Calculated properties

When the (010) surface of Sn5Se6 [C2/m] (18.4 Å film) is calculated with HISS, the DOS near EF (about ±0.2 eV) is 0.156 states/eV per atom.